Computed values

In2Se5 (I4/m, No. 87) | rSCAN (remark: doubtful: it includes the strain energy of another functional's geometry) | energy of formation: -0.44 eV/atom
AuZnAl4 (I41/amd) | SevenNet-0 (machine-learned potential) | energy of formation: -0.21 eV/atom
CuHf3N4 (Pm-3m, No. 221) | PET-MAD-S 1.6 (machine-learned potential) | energy of formation: -1.47 eV/atom
SrCaPt2Mg (Imm2, No. 44) | r2SCAN | energy of formation: -0.87 eV/atom
Li3AuCl4 (R3m, No. 160) | vdW-DF2 | energy of formation: -1.65 eV/atom
InGa2Al2P5 (I-4m2, No. 119) | PET-MAD-S 1.6 (machine-learned potential) | energy of formation: -0.56 eV/atom
AgAlSe2 (P4_2/m, No. 84) | PBEsol+D3(BJ) (remark: doubtful: it relaxed to a cell whose proportions differ from the given one's by over 8%) | energy of formation: -0.38 eV/atom
VCo2Zn (P4/mmm) | WC | energy of formation: -0.14 eV/atom